First-principles data

Compound, Space group, Theory, Remark, Formation energy [eV per atom]
AlGaMgSe3Te, "P1, #1", GGA-PBEsol, -, -0.75
PbIn2HgBr4, "C2/m, #12", SevenNet-l3i5 (machine-learned potential), doubtful: it relaxed to a cell whose proportions differ from the given one's by over 8%, -0.74